Computed values

- Cu2B2SeS3 (space group C2): r2SCAN shear modulus 64 GPa, modulus of elasticity 163 GPa
- Cd₂HgMgSe₄ (space group I4̄2m, tetragonal): r2SCAN ρ_calc 5.61 g/cm³, E_compound − E_competing phases 9 meV per atom, cohesive energy per atom 2.61 eV/atom